First-principles data

Task: estimate the r2SCAN ΔSCF result for the As_{Te}–As_{Te} center in zinc-blende CdTe (charge +2, atom: Cd with 1 As at 2.63 Å and 3 Te at 2.73 to 3.23 Å, 2.6 Å from the defect) (remark: such values missed their lab check, which had only other elements).
Answer: Cd 3d core-level shift relative to the perfect crystal 0.64 eV, Cd 3d BE shift due to initial-state effects, relative to the perfect lattice 0.68 eV and core-hole screening component of the cadmium 3d XPS chemical shift vs. the defect-free crystal -0.04 eV